Computed values

A neutral Co-on-Al antisite (9-fold site) in CoAl5 (I4/mcm) (24-atom cell) was studied in r²SCAN, where its mean outward NN displacement Δr around the defect equals -0.096 angstrom and its max. displacement of host atoms equals 0.399 angstrom.